Calculated properties

dissociation of adsorbed O2 into 2 adsorbed O on Rh(211) precovered with 1.7 MeCp per nm², A = 1.78 nm² by RPBE//rev-vdW-DF2 (remark: the layer has a lower arrangement that the search missed; counts from the reactant's rearranged layer; the top may be too high, as its layer is in a higher form than the reactant's; the clean surface's value is doubtful; the clean surface's cell may differ in width) -> energy of the transition state less that on the clean surface, both relative to the gas -0.05 eV
step RuO4* → RuO3* + O* on Si-precovered CsCl-type RuSi(110) (Ru/Si termination, 14.4 Si nm⁻²), A = 0.97 nm² by optB88-vdW//rev-vdW-DF2 (remark: the same calculation in rev-vdW-DF2 missed its lab check on clean surfaces' barriers; the surface itself rearranges; the layer rearranges into a higher form than its reference, and a lower one may exist; it may split as it lands; the barrier may be far too high, as the top wasn't joined to the reactant; no saddle, as the path falls straight to the products; further bonds break past the saddle) -> energy of the proposed path's top above the adsorbed reactant 0.64 eV
w-AlN, Hf-Li pair (Hf_Al–Li_Al), defect charge of -1 by r²SCAN -> Bader charge of N (one atom 1.4 Å from the defect's centre) -2.06 e, Bader charge of N (one atom 1.9 Å from the defect's centre) -2.34 e, Bader charge of N (mean over 2 atoms 2.7 Å from the defect's centre) -2.21 e, Bader charge of Al (mean over 2 atoms 2.7 Å from the defect's centre) 2.40 e, Bader charge of N (mean over 2 atoms 3.0 Å from the defect's centre) -2.35 e, Bader charge of Al (one atom 3.4 Å from the defect's centre) 2.40 e
gaseous Ir(C2H5)(hfac)I(CO)2, hfac: hexafluoroacetylacetonate by ωB97X-D3(BJ) -> dipole moment 4.39 D
corundum (Al2O3), Pt substituting for Al, energetically preferred configuration in each charge state by DD-r2SCAN (remark: the supercell may bias an open shell's anisotropy; not checked against measurements) -> slope of the formation energy with tensile biaxial strain in the (001) plane (charge -1, Fermi level at the valence band top) -442 meV/%, slope of the formation energy with tensile strain under uniaxial stress along [100] (charge -1, Fermi level at the valence band top) -156 meV/%
gaseous Mn(CO)(PH3), name: carbonyl(phosphine)manganese by ωB97M-V//ωB97X-D3(BJ) (remark: not checked against measurements; spin-contaminated) -> adiabatic electron affinity 0.64 eV
reaction Mo(N(CH3)2)4(NH2)* + H* → Mo(N(CH3)2)3(NH2)* + HN(CH3)2* on Mo/N-terminated β-Mo2N(001) by harmonic transition-state theory on rev-vdW-DF2 (remark: this method missed its lab check on barriers) -> log10 of the forward rate constant in s⁻¹ (200 °C, per site at unit coverages) 1.2, log10 of the forward rate constant in s⁻¹ (300 °C, per site at unit coverages) 3.3, log10 of the forward rate constant in s⁻¹ (400 °C, per site at unit coverages) 4.8, log10 of the backward rate constant in s⁻¹ (300 °C, per site at unit coverages) -4.6
uncovered GaN (10-10) crystal face, etch step *GaCl2 + Cl2(g) → *GaCl2-Cl + Cl (on 1 N), where Cl is shared with Ga (Cl2 splitting its Cl-Cl bond; once the site has reacted with 2 Cl2), in-plane cell area of 0.99 nm² by r2SCAN+rVV10 (remark: the reference surface relaxed to a lower form; the saddle covers only a later part of the step; the site starts with other ligands than the equation's; charges from the smooth valence density) -> total Bader charge of the atoms that came from the gas (at the transition state) -0.59 e
GaAl3P4 (P-43m), Pd on Ga's site, an ordered alloy by G₀W₀@r2SCAN + r2SCAN relaxation energies (remark: less sure for a partly filled d or f shell; a charge may not be stable; a doubtful quasiparticle; not converged with the cell's size; not checked against measurements) -> transition level above valence band (+2/+1) 0.23 eV
AuAl2 (Fm-3m), free-standing 0.47 nm diameter [110] nanowire, 4 atoms per repeat, as Al3Au by PBEsol on rescaled r2SCAN geometries (remark: this method missed its lab check on elements' work functions; partly reconstructed from the ideal cut) -> work function 4.28 eV
Co(0001) with an adatom, reaction Co(HCOO)* + HCOOH(g) → Co(HCOO)2* + 0.5 H2(g) at the added Co atom (originally bonded to 3 Co), cell area 1.31 nm² by rev-vdW-DF2//r2SCAN+rVV10 (remark: not checked against measurements; a state may be metastable) -> reaction energy of the ligand's uptake -1.02 eV
α-cristobalite SiO2(101) surface with 4.9 single silanol groups per nm², band of the O-H stretch of weakly hydrogen-bonded OH bonded to Si (the lower in wavenumber of 2 such; one mode per cell) at the reacting site before the step O-SiMe3* + HfCl4 → O-HfCl3* + SiMe3Cl (earlier: SiMe3(NMe2) binds at O-H and loses NMe2 as HNMe2), simulation cell of 1.6 nm² by GGA-PBEsol (remark: not checked against measurements) -> infrared intensity (per cell, field normal to the surface) 11 km/mol
the reaction CH3CNC(CH2)CH2* → CH3CNC(CH)CH2* + H* on Al/Cu-terminated θ-CuAl2(101) by harmonic transition-state theory on rev-vdW-DF2 (remark: this method missed its lab check on barriers; the surface itself rearranges) -> log10 of the forward rate constant in s⁻¹ (200 °C) -1.5, log10 of the forward rate constant in s⁻¹ (300 °C) 1.0, log10 of the forward rate constant in s⁻¹ (400 °C) 2.8, log10 of the backward rate constant in s⁻¹ (300 °C, per site at unit coverages) 5.8
ZrSi2 (Cmcm, orthorhombic), Be interstitial by RPBE on r2SCAN geometries (remark: not checked against measurements) -> solution energy (against bulk Be) 0.88 eV
SiO2 on biaxially strained Si0.75Ge0.25(110) (in-plane lattice constant of Si), Si dangling bond (backed by three Si, a centre of the Pb family) near the interface, 0.7 Å into the Si0.75Ge0.25 from interface 2, total charge 0, reaction: Si-H + HF → Si-F + H2 by HISS (remark: one path at one site in one model; an end point may not be fully relaxed; the path dips below its start; the products have a lower arrangement; not checked against measurements) -> reaction energy (final less initial state) 0.17 eV
HfO2/Si(001), O atom (bonded to 3 Hf at 2.03 to 2.28 Å; 2.4 Å from the defect's centre; 2.8 Å into the amorphous HfO2 from the interface) at an O vacancy (charge 0; 2.7 Å into the amorphous HfO2 from the interface) in a stack by PBEsol ΔSCF on HSE06 geometries (remark: atoms' shifts narrowly missed their lab check; one small model of the interface) -> core-level O 1s binding-energy shift (relative to the mean line inside the amorphous HfO2 without the defect) -0.48 eV, initial-state part of the O 1s shift (relative to the mean line inside the amorphous HfO2 without the defect) -0.18 eV, final-state (screening) part of the O 1s shift (relative to the mean line inside the amorphous HfO2 without the defect) -0.30 eV
Si-I, Zn-Ni pair (Zn_Si–Ni_i), charge -1, spin 1/2, about Cs symmetry, nucleus: Si with 4 Si at 2.33 to 2.36 Å, 4.52 Å from the atom with the most spin, mean of 2 alike by r2SCAN on HSE06 geometries (remark: the isotropic part lacks core polarization) -> isotropic ²⁹Si hyperfine coupling a -28.1 MHz, axial ²⁹Si hyperfine coupling b (A∥ = a + 2b) -3.79 MHz
cubic Sc2O3, Al-F pair (Al_Sc–F_O), charge 0, C1 symmetry, atom: the defect's F, with 1 Al, 3 Sc and 2 O as neighbours by r²SCAN -> single-atom (Einstein) wavenumber (stiffest axis, with all other atoms held) 390 cm-1, single-atom (Einstein) wavenumber (middle axis, with all other atoms held) 293 cm-1, single-atom (Einstein) wavenumber (softest axis, with all other atoms held) 245 cm-1
reaction Ir(CH2CHCHCH2)(Cp)* → Ir(CH2CHCCH2)(Cp)* + H* on Ir(111) precovered with 5.6 CO per nm², A = 1.61 nm² by rev-vdW-DF2 (remark: this method missed its lab check on clean surfaces' barriers; the barrier may be too low, as DFT didn't follow the whole path; the saddle is mainly another motion than the bond's breaking) -> activation barrier from the adsorbed reactant 0.32 eV, energy of the transition state less that on the clean surface, both relative to the gas 0.04 eV
O-precovered W(110) (0.5 ML, 3-fold hollows, 2×1 overlayer), reaction AlMe3 → AlMe2* + Me* (dissociative adsorption), surface supercell of 1.13 nm² by r2SCAN+rVV10 (remark: not checked against measurements) -> reaction energy (from the separated reactants to the product) -2.40 eV, reaction energy (from the separated reactants to the product, at the best site found) -2.45 eV
gaseous NiCl2, name: nickel dichloride by binary-encounter-Bethe (BEB) theory on G0W0 levels//ωB97X-D3(BJ) (remark: not checked against measurements) -> peak total electron-impact ionization cross section 9.49 Å², electron energy at the peak of the ionization cross section 80 eV
InSb (F-43m) with Si replacing 3.12% of the In atoms (4.5×10²⁰ cm⁻³), neutral dopant repeated periodically, cell clamped at the dopant-free r2SCAN+rVV10 lattice, SO coupling ignored by r²SCAN (remark: the same calculation in HSE06 missed its lab check) -> rise of the absorption edge (undoped host with as many electrons in rigid bands) 1.016 eV, optical effective mass (undoped host with as many electrons in rigid bands) 0.181 m_e, unscreened plasma energy (undoped host with as many electrons in rigid bands) 1.86 eV
MoP (P-6m2, hexagonal), vacancy-mediated Ti diffusion, substitutional on the Mo site, paired with V_Mo by PBEsol on r2SCAN geometries (remark: not checked against measurements; a structure wasn't relaxed in its final electronic state; a saddle isn't fully relaxed; activation energies built on it missed their lab check) -> migration barrier (within the (001) plane) 4.16 eV, upper bound on the migration barrier (in all three dimensions) 5.64 eV, top of the highest hop in which the guest moves (above the lowest guest-vacancy pair) 3.10 eV
the gas-phase dissociative ionization e⁻ + Cu(nacnac)(CNMe) → Cu(nacnac)⁺ + CNMe + 2 e⁻, CNMe: methyl isocyanide, nacnac: N,N'-dimethyl-2,4-pentanediiminato by B2GP-PLYP-D3(BJ)//ωB97X-D3(BJ) (remark: not checked against measurements; spin-contaminated) -> thermochemical threshold energy at 0 K 8.48 eV